At the harmonic transition-state theory on rev-vdW-DF2 level, the reaction Ir(EtCp)(cod)* → Ir(cyclo[CCH2CH2CHCHCH2CH2CH])(EtCp)* + H* on Ir(211) precovered with 1.1 (EtCp) per nm² (1.82 nm² cell, cod: 1,5-cyclooctadiene) (remark: this method missed its lab check on clean surfaces' barriers; the barrier may be far too high, as the path may not begin at the reactant's lowest pose; the layer rearranges into a higher form than its reference, and a lower one may exist; the search may have missed a lower arrangement of the layer; any barrier to entering the layer is left out; may be too fast, as any rise to the separated fragments isn't counted) shows a log10 of the reaction probability per collision from the gas (300 °C, if the layer doesn't block it) of 0.0. At the harmonic transition-state theory on rev-vdW-DF2 level, the surface reaction (CH3)3CNH2* → CH3C(CH2)(CH3)NH2* + H* on the (110) face of molybdenum with 1.1 preadsorbed C6H5CH3 per nm² (1.75 nm² cell) (remark: this method missed its lab check on clean surfaces' barriers; any barrier to entering the layer is left out; may be too fast, as any rise to the separated fragments isn't counted) shows a log10 of the reaction probability per collision from the gas (300 °C, if the layer doesn't block it) of -0.1. At the harmonic transition-state theory on rev-vdW-DF2 level, the step Ru(p-cymene)(C6H8)* → Ru(cyclo-C(CH(CH2)(CH3))CHCHC(CH3)CHCH)(C6H8)* + H* on Ru(10-15) + 5.9 NH/nm² (1.69 nm² cell, chd: 1,3-cyclohexadiene, cymene: p-cymene) (remark: this method missed its lab check on clean surfaces' barriers; the layer rearranges into a higher form than its reference, and a lower one may exist; the search may have missed a lower arrangement of the layer; a lower path, on which other bonds change too, may exist; may be too fast, as any rise to the separated fragments isn't counted) shows a log10 of the reaction probability per collision from the gas (300 °C, if the layer doesn't block it) of 0.0.